## aluminum interstitial in hydrogenated silicon nitride glass (SiN:H), 20 at.% hydrogen, charge 0, mean over cells' lowest sites
DFT (r2SCAN) results
remark: not checked against measurements; the glass is a bond-switching model; an electronic state is unsure; the guest binds to a flaw of the glass in some cells
E<sub>sol</sub> (ref. bulk Al): 0.04 eV

## near-interface As dangling bond back-bonded to one Al, one Ga and one In in Al<sub>2</sub>O<sub>3</sub>/As-terminated In<sub>0.5</sub>Ga<sub>0.5</sub>As(001), 1.1 Å into the In0.5Ga0.5As from interface 1, the upper As-terminated (001) face of In0.5Ga0.5As against Al2O3, total charge 0, reaction: As-H + H′2 → As-H′ + HH′
DFT (r2SCAN) results
remark: one path at one site in one model; an end point may not be fully relaxed; more than one step, with one saddle converged; the path dips below its end; only H's modes are counted; not checked against measurements
zero-point energy contribution to the forward reaction barrier for hydrogen (¹H): -0.123 eV
ΔE<sub>ZPE</sub>‡ (forward, D): -0.087 eV
change in reverse barrier height due to zero-point energy, H case: -0.123 eV
ΔZPE of the reverse barrier with deuterium: -0.087 eV
ZPE correction to ΔE<sub>rxn</sub> with ordinary hydrogen (protium): -0.001 eV
ΔZPE of reaction for D: -0.001 eV

## zinc-blende gallium arsenide, defect pair of arsenic on the gallium site and arsenic-site selenium, charge +1
DFT (r2SCAN) results
remark: such values missed their lab check; one k-point can split like atoms by about 0.3 eV
ΔE<sub>B</sub>(As 3d) w.r.t. perfect bulk (initial-state approx., 1 atom, 1.5 Å from defect center): 1.18 eV
ΔE<sub>B</sub>(As 3d) relative to the perfect crystal (initial state, mean of 3 atoms 3.4 Å from the defect centre): 0.60 eV
ΔE<sub>B</sub>(As 3d) relative to the perfect crystal (initial state, mean of 3 atoms 4.9 Å from the defect centre): 0.16 eV

## amorphous In-Zn-O with In:Zn = 1:1, O atom (neighbours Zn at 1.89 Å (which has 4 O), Zn at 1.96 Å (5 O), In at 2.06 Å (5 O)), defect-free, quenched sample 5, 1 eV broadening, energy scale calibrated to ZnO's measured peak
r²SCAN with a full core hole results
remark: such values missed their lab check; a learned potential made the glass
O K-edge onset energy (σ = 0.25 Mb): 531.27 eV
centre of gravity of the oxygen K-edge X-ray absorption spectrum over 528–548 eV: 538.59 eV
location of the 1st of 4 maxima in the O K-edge absorption cross-section: 533.7 eV
O K-edge photoabsorption peak location (no. 2 of 4): 536.4 eV
hν at O K-edge XAS peak 3 of 4: 542.4 eV
O K-edge NEXAFS peak position (4th of 4): 547.0 eV

## transition state 2 of the SiF<sub>3</sub>-N(SiH<sub>3</sub>)<sub>2</sub> + OH⁻ reaction in water (Si-N cleavage, silicon nitride cluster model), 4 further explicit waters, etchant at 1 mol/L, associative path; at this point: 2 H transfers
B3LYP-D4/C-PCM results
Si-N bond distance (bond to the leaving group): 1.730 angstrom
absolute value of the imaginary frequency: 441 cm-1

## hydrogen interstitial (H_i) in amorphous In-Mg oxide with In:Mg = 5:1, mean over sites
HISS + transition-state theory with r²SCAN prefactors results
remark: a learned potential made the glass; not checked against measurements; in r2SCAN it would probably ionise first at some sites; leaves out hops that are too fast for the theory, which lowers the mean
base-10 logarithm of the transition-state-theory rate (per second) of the lowest-barrier H hop between metal neighbors, q = -1, 100 °C: 2.4
base-10 logarithm of the transition-state-theory rate (per second) of the lowest-barrier H hop between metal neighbors, q = -1, 250 °C: 5.2
base-10 logarithm of the transition-state-theory rate (per second) of the lowest-barrier H hop between metal neighbors, q = -1, 400 °C: 6.9

## amorphous Ga-Zn-O with Ga:Zn = 5:1, O atom (bonded to 3 Ga; 2.69 Å from the defect) at an O vacancy holding two H (charge +2; as one H on metal and a hydroxyl; the missing O was bonded to 2 Ga and 1 Zn; nearest metals Ga at 1.8 Å, Ga at 2.1 Å, Zn at 2.5 Å, Ga at 2.9 Å and Ga at 3.1 Å)
HSE06 on r²SCAN geometries results
remark: such values missed their lab check; a learned potential made the glass
¹⁷O quadrupolar coupling constant C_Q: 6.50 MHz

## SnO<sub>2</sub> (amorphous), reaction Sn-O + NH3 → Sn-NH2 + H-O of one molecule with one Sn-O bond, at one 2.05 Å bond picked for a low transition state, with the attacked Sn bonded to 5 O, and the leaving O to 3 Sn at angles of 106° and 126° to the bond
transition-state theory on r²SCAN+rVV10 results
remark: not checked against measurements; a learned potential made the glass; other bonds change too; may be several orders of magnitude too high; the search is unsure in glasses with a metal; the attacked bond doesn't fully break; no tunnelling or back reaction
log10 of the reaction rate per bond in s⁻¹ at 25 °C, in equilibrium with the gas at 1 bar: 2.0

## α-cristobalite SiO<sub>2</sub>(101) with 4.9 Q³ silanols/nm², Si atom (in C5H14OSbSiTe; bonded to 3 C and Te) of the adsorbed product of the step O-Sb(OEt)2* + Te(SiMe3)2 → O-Sb(OEt)(Te(SiMe3))* + SiMe3(OEt) (earlier: Sb(OEt)3 binds at O-H and loses OEt as EtOH), coverage 0.61 per nm²
r²SCAN ΔSCF on r²SCAN+rVV10 geometries results
remark: its lab check passed, but had no case like this; the product may have lower forms
Si 2p3/2 initial-state shift vs. the substrate line: -1.74 eV

## H interstitial defect in the vicinity of the orthorhombic HfO<sub>2</sub>(100)/a-SiO<sub>2</sub> interface, 3.5 Å into the orthorhombic HfO2 from interface 1, bonded to 1 O at charge +1, bonded to 3 Hf at charge -1, Fermi level at the VBM of orthorhombic HfO2, against H2 molecules
DFT (r2SCAN) results
remark: one site in one model; the H stays a proton, with its electrons on the stack's own atoms; not checked against measurements
defect formation energy in charge state 0: 2.75 eV

## t-phase HfO<sub>2</sub> (P42/nmc) anion-doped with S on 6.25% of the anion sublattice, stress-free, Hf32O60S4 cell
hybrid DFT (HSE06) results
remark: not checked against measurements; the tetragonal cell is distorted, and is tetragonal only on average
calculated electronic band gap (counting any defect levels): 4.46 eV

## a free-standing (001) film of 6 cation layers cut from monoclinic (P21/c) HfO2, 2×1 cell, bare, doped with 1 N for O and 1 F for O per 53 Å² cell, dopants in the second cation layer
one-shot HSE06 on r²SCAN+rVV10 orbitals and geometries results
remark: the same calculation in r2SCAN+rVV10 missed its lab check
segregation energy E<sub>seg</sub> relative to the slab center (negative = favorable): -0.036 eV per N

## C54-TiSi<sub>2</sub>(131), Si/Ti termination, with C in a subsurface interstitial site, axes a < b < c, 1.4 C atoms/nm², most stable site up to 2.15 Å deep
rev-vdW-DF2 results
remark: this method missed its lab check on pure metals; a host atom moved far off its site
C absorption energy relative to CH<sub>4</sub>(g) − 2 H<sub>2</sub>(g) (negative if exothermic): 1.90 eV
energy relative to the adsorbed state C*: 0.18 eV

## Al(N(CH<sub>3</sub>)<sub>2</sub>)F<sub>2</sub>* → AlF<sub>2</sub>* + N(CH<sub>3</sub>)<sub>2</sub>* on RuAl(110) (mixed Al/Ru termination)
rev-vdW-DF2 results
remark: this method puts whole depositions too far uphill
reaction energy relative to isolated adsorbed species, without coadsorbate interactions: 0.46 eV

## amorphous Ga-Zn-O with Ga:Zn = 1:5, Zn atom (with a share of the trapped electrons; neighbours O at 1.92 and 2.05 Å; nearest metal Zn at 2.41 Å; 1.84 Å from the defect) at an O vacancy holding one H (charge -1; as H on metal; the missing O was bonded to 4 Zn; nearest metals Zn at 1.6 Å, Zn at 1.8 Å, Zn at 1.8 Å, Zn at 2.5 Å and Zn at 3.4 Å)
r²SCAN ΔSCF results
remark: not checked against measurements; a learned potential made the glass; metals trap two of the electrons, and in HSE06 such forms are almost never as stable as charge +1; without the cell's charged background, about 0.2 eV higher per unit of positive charge
Zn 2p BE shift vs. mean Zn BE of the defect-free film: 0.18 eV

## corundum (alumina), defect pair of aluminum-site hafnium and the oxygen self-interstitial, in its lowest form at each charge
hybrid DFT (HSE06) results
remark: the supercell may bias an open shell's anisotropy; not checked against measurements
change in formation energy per unit tensile biaxial strain in the (001) plane for charge state +2 with the Fermi level at the valence band maximum: -406 meV/%
lowest slope of formation energy vs. tensile strain among defect orientations, uniaxial stress along [100], charge +2, Fermi level at the valence band maximum: -170 meV/%
upper limit over orientations of the formation energy vs. tensile strain slope, uniaxial stress along [100], charge +2, Fermi energy at the valence band edge: -122 meV/%